RPBE//r²SCAN+rVV10 gives the reaction LaCp3 → C15H14La* + H* (by C-H scission, with the H going to the surface's N; LaCp3 = tris(cyclopentadienyl)lanthanum) on clean TiN (100) facet (1.16 nm² periodic slab model) (remark: r2SCAN+rVV10 missed its lab check on barriers) an activation barrier (from the adsorbed state) of 1.05 eV and a transition-state energy (relative to the separated reactants) of 1.95 eV. optB88-vdW//r²SCAN+rVV10 gives the reaction Ru(dmbd)(CO)2* + H2 → RuH(CO)2(dmbd·H)* on HfO2 (amorphous, 6.7 OH/nm²) with the adsorbate from Ru(dmbd)(CO)3 → Ru(dmbd)(CO)2* + CO (1.19 nm² periodic slab model) (remark: not checked against measurements; one patch of a glass that a learned potential made; the precursor's own reaction is doubtful) an activation barrier (from the adsorbed state) of 1.59 eV, a transition-state energy (relative to the separated reactants) of 1.46 eV and a reaction energy (from the separated reactants to the adsorbed products) of -0.49 eV. transition-state theory on optB88-vdW//r²SCAN+rVV10 predicts that the reaction HfCl4 → HfCl3* + Cl* at a full inhibitor layer of (dimethylamino)dimethyl(3,3,3-trifluoropropyl)silane (bound by SiMe2(C2H4CF3)(NMe2) → SiC6H13NF3* + CH3*; 1.3 per nm²) on W(110) (clean surface) (1.48 nm² supercell, gas pressure 10 Pa) (remark: not checked against measurements; the inhibitors move aside, over an unknown barrier; with estimated vibrations) has a Arrhenius activation energy of the reaction from the adsorbed state (250 °C) of 0.20 eV, a log10 of the rate constant of the reaction from the adsorbed state in s⁻¹ (250 °C) of 11.2, a log10 of the reverse rate constant in s⁻¹ (250 °C) of 11.4 and a log10 of the forward rate per site in s⁻¹, ignoring the reverse reaction (250 °C) of 4.1. transition-state theory on ωB97M-V//r²SCAN+rVV10 predicts that hydridodimethylaluminium adsorbed on a full inhibitor layer of (dimethylamino)trimethylsilane (bound by SiMe3(NMe2) + H* → SiC3H9* + C2H7N; 2.8 per nm²), less one molecule per cell, on a-SiO2 (4.1 OH/nm²) (1.45 nm² supercell, gas pressure 10 Pa) (remark: not checked against measurements; one patch of a glass that a learned potential made; the slab has a lower form; with estimated vibrations) has a log10 of the equilibrium fractional coverage by the intact molecule, ignoring reactions (250 °C) of -5.5. transition-state theory on rev-vdW-DF2//r²SCAN+rVV10 gives the reaction Hf(OtBu)4 → C16H35HfO4* + H* (by C-H scission; Hf(OtBu)4 = tetrakis(tert-butoxo)hafnium) at a full inhibitor layer of (dimethylamino)trimethylsilane (bound by SiMe3(NMe2) → SiC5H14N* + ½ H2; 1.9 per nm²) on bare Ru(0001) (1.57 nm² cell, gas at 10 Pa) (remark: not checked against measurements; an unconfirmed saddle; the inhibitors move aside, over an unknown barrier; with estimated vibrations) a Arrhenius activation energy of the reaction from the adsorbed state (250 °C) of 1.12 eV and a log10 of the rate constant of the reaction from the adsorbed state in s⁻¹ (250 °C) of 0.5.